1. hydroxylated β-Ga$_{2}$O$_{3}$(010) at a terminal OH coverage of 5.8 nm⁻² and a bridging OH coverage of 5.8 nm⁻², surface Ga atom (bonded to 5 O, and to Cl of the adsorbate; 1.8 Å below the adsorbate-free surface's top heavy atom) beside reacted SiMe3Cl (split into C3H9Si (on O) and Cl (on Ga)), at a coverage of 0.73/nm²: r2SCAN+rVV10 (remark: other products may be lower) distance from Ga to its nearest bonded O neighbour 1.91 Å, d$_{max}$(Ga–O) 2.10 Å, Ga–Cl bond length to the adsorbate 2.49 Å